{"formula": "AsB₄P₂Sb", "sg": "No. 160", "case": "at 12 gigapascals", "xc": "OFR2", "volume per atom [Å³/atom]": 13}
{"formula": "CrRuTaZr", "sg": "No. 99", "xc": "r²SCAN+rVV10", "net magnetic moment μ [μB per atom]": 0.2}
{"formula": "NiAs-type RhBi", "sg": "P63/mmc", "xc": "HISS", "density of states N(E) averaged over approximately E_F ± 0.2 eV [states/eV per atom]": 0.384, "average Fermi velocity [10⁵ m/s]": 9.737}
{"formula": "KNa₂O₄P", "sg": "No. 121", "case": "keeping the KNa₂AsO₄ lattice", "xc": "LAK", "calculated min. direct gap [eV]": 4.715}
{"formula": "Ba₁₀LaMg", "sg": "No. 139", "xc": "HSE06", "remark": "doubtful: it relaxed to a cell whose proportions differ from the given one's by over 8%", "formation energy from the elements [eV per atom]": 0.1}
{"formula": "AlGa₃In₃P₇", "sg": "No. 160", "xc": "SevenNet-l3i5 (machine-learned potential)", "Hill shear modulus [GPa]": 35.13, "Hill-averaged Young's modulus [GPa]": 88.31, "elastic stiffness constant C11 [GPa]": 108.5, "elastic stiffness constant C12 [GPa]": 34.44, "elastic stiffness constant C13 [GPa]": 32.82, "elastic stiffness constant C33 [GPa]": 129.4}
{"formula": "FeSi₂", "sg": "No. 225", "case": "+3.6% (001) biaxial strain, out-of-plane dimension fixed", "xc": "PBEsol", "remark": "doubtful: differences from other cells or methods may come from unequal k-meshes, smearings or other settings; without LO-TO splitting", "highest Γ-point phonon frequency [cm-1]": 283}
{"formula": "MgS₄Se₂Zn₅", "sg": "No. 156", "xc": "HSE12+SOC", "calculated bandgap energy [eV]": 3.0}
{"formula": "NbRu₂Ti", "sg": "No. 12", "xc": "AM05", "density of states N(E) averaged over approximately E_F ± 0.4 eV [states/eV per atom]": 1.164}
{"formula": "HgSnBiP", "sg": "I212121", "xc": "r2SCAN", "volume per atom [Å³/atom]": 31}
{"formula": "Se₃Y₂", "sg": "No. 164", "xc": "evGW@r²SCAN", "calculated min. direct gap [eV]": 2.818}
{"formula": "Zr3TaC2N2", "sg": "R-3m", "case": "+3% biaxial strain in the (0001) plane, other dimensions held", "xc": "r2SCAN", "⟨d_NN⟩ [angstrom]": 2.318, "shortest bond length from C to its first coordination sphere [angstrom]": 2.301, "maximum distance from C to its first-shell neighbors [angstrom]": 2.335}
{"formula": "CaGaSiZn₂", "sg": "No. 107", "xc": "PBEsol", "remark": "without LO-TO splitting", "highest Γ-point phonon frequency [cm-1]": 357}
{"formula": "Ca₃MgO₄", "sg": "No. 65", "xc": "r2SCAN", "maximum distance from Ca to its first-shell neighbors [angstrom]": 2.404}
{"formula": "GaHfZr", "sg": "No. 194", "xc": "PBEsol", "remark": "without LO-TO splitting", "highest Γ-point phonon frequency [cm-1]": 193}
{"formula": "Br₂HfS₂", "sg": "No. 2", "xc": "rVV10", "bulk modulus B_0 [GPa]": 25}
{"formula": "wurtzite CdSe", "xc": "r2SCAN", "remark": "without LO-TO splitting", "highest Γ-point phonon frequency [cm-1]": 185}
{"formula": "Hg₂MgS₅Zn₂", "sg": "No. 44", "xc": "MVS", "electron effective mass m* [m0]": 0.22}
{"formula": "KNbO₃", "sg": "No. 38", "case": "ε_biax = +1.6% in the (010) plane", "xc": "optB88-vdW", "energy relative to the unstrained structure [meV/atom]": 6.375, "average in-plane stress (tensile positive) [GPa]": 4.663}
{"formula": "B₂HfIr₂", "sg": "No. 139", "xc": "PBEsol", "volume per atom [Å³/atom]": 12}
{"formula": "AlN₂Sc", "sg": "No. 166", "case": "at 5 gigapascals", "xc": "PBE0", "volume per atom [Å³/atom]": 10}
{"formula": "Li₃NaSe₄Sr₂", "sg": "No. 8", "xc": "HSE06", "formation energy from the elements [eV per atom]": -1.7}
{"formula": "Co₂GeSn₂", "sg": "No. 164", "case": "keeping the Co₂Al₂Ge lattice", "xc": "PBEsol", "lowest Γ-point phonon frequency excluding acoustic modes (imaginary reported as negative) [cm-1]": 157.1}
{"formula": "La3Al4Ge2", "sg": "P-62m", "xc": "SevenNet-l3i5 (machine-learned potential)", "remark": "without LO-TO splitting", "highest Γ-point phonon frequency [cm-1]": 245}